| crystal | symmetry | functional | volume [Å³ per atom] |
|---|---|---|---|
| CdRhO3 | R-3 | DFT-r2SCAN | 12.1 |